Calculated properties

compound, system, functional, remark, solution energy (taking up rutile SnO2 and giving off monoclinic ZrO2) [eV per Sn], change in vacuum-level discontinuity on dopant incorporation (surface near the dopants minus remote surface) [eV]
freestanding (101)-oriented tetragonal ZrO₂ (P42/nmc) thin film with a thickness of 6 cation layers, "indexed on a 3.6 × 3.6 × 5.2 Å cell, bare, doped with 1 Sn for Zr per 45 Å² cell, dopants in the outermost cation layer", r2SCAN on r2SCAN+rVV10 geometries, not checked against measurements, 0.363, -0.01